Simulation summary

The (100) surface of B20 FeGe (P213) was studied in DFT-r2SCAN, where its work function equals 4.5 eV.